Within GW (G0W0 from r2SCAN), rhombohedral cesium germanium chloride in R3m is found to have a theoretical VBM–CBM gap of 3.38 eV. Within HSE, rubidium strontium iridium hydride (RbSrIrH6) in F-43m is found to have a theoretical VBM–CBM gap of 4.45 eV.